Computed values

Mn2Fe3Ni2 (space group C2/m, monoclinic), (100) face, 9.9 Å film; HSE06 (remark: not the ground state; doubtful: it includes the strain energy of another functional's geometry); surface energy 1.43 J/m²
Li2PbF6 (space group P-31m, trigonal), (11-20) face, 5.0 Å film; r²SCAN (remark: doubtful: it includes the strain energy of another functional's geometry); surface energy 0.56 J/m²
IrNiSn4 (space group P4/mmm, tetragonal), (101) face, 10.9 Å film; r2SCAN+rVV10; surface energy 0.92 J/m²
Ba2Pt2Al (space group R-3m, rhombohedral), (10-11) face, 15.0 Å film; SevenNet-0 (machine-learned potential) (remark: doubtful: the cells may differ in a second way, such as a distortion that only some of them made, so their differences needn't come from the stated change); surface energy 0.59 J/m²
Ba2Ga3Si (space group P-6m2, hexagonal), (11-20) face, 8.6 Å film; GGA-PBEsol; surface energy 0.83 J/m²
YbCuBi (space group P63mc, hexagonal), (10-10) face, 7.9 Å film; MACE-MPA-0 (machine-learned potential); surface energy 0.84 J/m²
Au5Zn4Al (space group P4/mmm, tetragonal), (110) face, 6.7 Å film; GGA-PBEsol; surface energy 0.91 J/m²
Be2Hf (space group P6/mmm), (11-20) surface, 7.5 Å film; GGA-PBEsol; surface energy 2.77 J/m²
NaSrAs (space group F-43m, cubic), (110) face, 7.6 Å film; optB88-vdW (remark: doubtful: it includes the strain energy of another functional's geometry); surface energy 0.64 J/m²
η-AuSn4 (space group Ccce), (100) surface, 6.6 Å film; r²SCAN; surface energy 0.38 J/m²
Fe3Pt (space group P63/mmc, hexagonal), (0001) face, 6.4 Å film; GGA-PBEsol; surface energy 2.20 J/m²
Ti3In3Al2 (space group P-62m), (10-10) surface, 6.4 Å film; MS0 (remark: doubtful: it includes the strain energy of another functional's geometry); surface energy 1.41 J/m²
PdAu2Zn6 (space group C2/m, monoclinic), (100) face, 12.5 Å film; PET-MAD-S 1.6 (machine-learned potential); surface energy 1.16 J/m²
MgIn2P2 (space group P63/mmc, hexagonal), (10-10) face, 13.6 Å film; r²SCAN; surface energy 1.21 J/m²
Hf2Rh6C (space group Fm-3m, cubic), (111) face, 4.6 Å film; r²SCAN; surface energy 2.40 J/m²
Zr4TiZn (space group P4/mmm, tetragonal), (110) face, 4.4 Å film; SG4 (remark: doubtful: it includes the strain energy of another functional's geometry); surface energy 1.62 J/m²
MgZn2S2Te (space group Imm2), (100) surface, 4.0 Å film; r²SCAN; surface energy 0.32 J/m²
Ta2C (space group P-31m), (10-10) surface, 12.4 Å film; PET-OMat-S (machine-learned potential); surface energy 3.12 J/m²
NbRhAs2 (space group Pnma), (100) surface, 8.5 Å film; r²SCAN; surface energy 1.68 J/m²
Sr4Cu2Al3 (space group C2/m, monoclinic), (010) face, 6.0 Å film; GGA-PBEsol; surface energy 0.77 J/m²
CsO (space group Cmce, orthorhombic), (110) face, 13.3 Å film; MS1 (remark: doubtful: it includes the strain energy of another functional's geometry); surface energy 0.19 J/m²
AgInSe2 (space group Pna21, orthorhombic), (010) face, 12.8 Å film; HSE06; surface energy 0.28 J/m²
ZnSn2Bi (space group R3m), (11-20) surface, 8.7 Å film; sX-LDA (remark: doubtful: it includes the strain energy of another functional's geometry); surface energy 0.44 J/m²
ZnAl3 (space group P4/mmm), (110) surface, 4.0 Å film; PET-OMat-S (machine-learned potential); surface energy 0.91 J/m²
La6Co2N (space group C2/m, monoclinic), (110) face, 3.7 Å film; HSE06 (remark: doubtful: it includes the strain energy of another functional's geometry); surface energy 0.69 J/m²
CsCaI3 (space group R-3c, rhombohedral), (10-10) face, 7.5 Å film; GGA-PBEsol; surface energy 0.20 J/m²
Sn5Se5S (space group C2/m), (100) surface, 18.3 Å film; r2SCAN+SOC (remark: doubtful: it includes the strain energy of another functional's geometry); surface energy 0.45 J/m²
ordered W0.5Mo0.5 (space group Fd-3m, cubic), (111) face, 7.3 Å film; LDA (remark: doubtful: it includes the strain energy of another functional's geometry); surface energy 4.12 J/m²
HfTi2Ga2 (space group P4/mbm, tetragonal), (100) face, 3.6 Å film; r2SCAN+SOC; surface energy 2.21 J/m²
MgZrPdAg (space group F-43m), (110) surface, 9.3 Å film; GGA-PBEsol; surface energy 1.42 J/m²
YNbN2O (space group Pmc21, orthorhombic), (010) face, 6.2 Å film; GGA-PBEsol; surface energy 0.71 J/m²
LiPrO2 (space group P21/c), (010) surface, 6.0 Å film; GGA-PBEsol; surface energy 0.91 J/m²